First-principles data

1. SSe7Sn3Zr (#1), Cl_Se center (site 1 of 7), 1 in 14: rVV10 lattice constant a 3.881 Å, lattice constant b 6.823 Å, lattice constant c 12.73 Å, mean distance from the doped site to its 3 nearest neighbours 2.822 Å, change in volume per atom 0.851 %
2. CoNi4Pd2 (#160), Ag_Pd center (next to 3 Co, 3 Ni and 6 Pd), 25% Ag: PBEsol lattice constant a 2.581 Å, lattice constant c 43.39 Å, mean distance from the doped site to its 12 nearest neighbours 2.647 Å, change in volume per atom 1.072 %